Calculated properties

Ba₃NiO₄ (barium nickel oxide) in No. 167, Ni-site Zn (ZnNi), 1 in 4 | GGA-PBEsol | substitution energy -1.25 eV
Li₂LaBiSe₄ (lithium lanthanum bismuth selenide) in No. 10, Se-site Cl (ClSe) (next to 2 Bi, 1 La and 3 Li), 1 in 16 | PET-OMat-S (machine-learned potential) | substitution energy -0.74 eV
Zr₃S₂Se₄, Se-site Bi (BiSe) (site 1 of 2) in a sheet, 1 in 12 | HSE06 (remark: doubtful: it includes the strain energy of another functional's geometry) | substitution energy 3.08 eV
rhombohedral bismuth selenide in No. 166, Bi-site Na (NaBi), 1 in 14 | SCAN+rVV10 (remark: doubtful: it includes the strain energy of another functional's geometry) | substitution energy -0.16 eV
TiAg2Cu3Al4 in Cm, Cd substituting for Ag (13-fold site), 1 in 6 | GGA-PBEsol | substitution energy 0.39 eV
La8As4PSe3 in R-3m, Y substituting for La (next to 3 As and 3 Se), 1 in 16 | optB88-vdW (remark: doubtful: it includes the strain energy of another functional's geometry) | substitution energy 0.24 eV
R-phase bismuth ferrite, Fe-site Be (BeFe), 1 in 8 | HSE06 (remark: doubtful: it includes the strain energy of another functional's geometry) | substitution energy 0.94 eV
Rb₃NaMo₂O₈ (rubidium sodium molybdenum oxide) in No. 164, Mo-site W (WMo), 1 in 6 | rVV10 (remark: doubtful: it includes the strain energy of another functional's geometry) | substitution energy -0.27 eV
intermetallic ScMnPd₆ in No. 123, Mn-site Ti (TiMn), 1 in 4 | GGA-PBEsol | substitution energy -2.09 eV
AgCuHgGeS₄ in No. 82, S-site P (PS), 1 in 16 | PBEsol+D3(BJ) (remark: doubtful: it includes the strain energy of another functional's geometry) | substitution energy 1.39 eV
Cu₂ZnSiS₂Te₂ in No. 42, S-site Se (SeS), 1 in 8 | r²SCAN | substitution energy 0.25 eV
CsLiFeS₂ (cesium lithium iron sulfide) in No. 67, S-site P (PS), 1 in 12 | LDA (remark: doubtful: it includes the strain energy of another functional's geometry) | substitution energy 2.08 eV
HfTiN₂ (hafnium titanium nitride) in No. 166, N-site C (CN), 1 in 14 | OFR2 | substitution energy 1.53 eV
Ca₅Ge₃ (calcium germanide) in No. 140, Ge-site Sb (SbGe) (8-fold site), 1 in 12 | HSE06 | substitution energy -1.55 eV
Tl₂BiAsTe₄ in No. 10, As-site Sn (SnAs), 1 in 4 | MACE-MPA-0 (machine-learned potential) | substitution energy -0.79 eV
Sc₃InO (scandium indium oxide) in No. 166, O-site P (PO), 1 in 7 | MACE-MPA-0 (machine-learned potential) | substitution energy 4.16 eV